DFT results

Formula & Symmetry & Functional & Magnetization M [μ_B/atom] \\
\hline
trigonal Sc-Ta-Fe-Co compound ScTa3Fe6Co2 & P3m1 & r²SCAN & 1.3 \\
rhombohedral lithium aluminum niobium oxide (LiAl2NbO6) & R3 & r²SCAN & 0.0 \\